Compound & Symmetry & Case & Functional & Remark & E$_{surf}$ [J/m²] \\
\hline
Pd$_{4}$Te(101) & #114 & 7.9 Å thick film & LDA (VWN) & doubtful: it includes the strain energy of another functional's geometry & 1.34 \\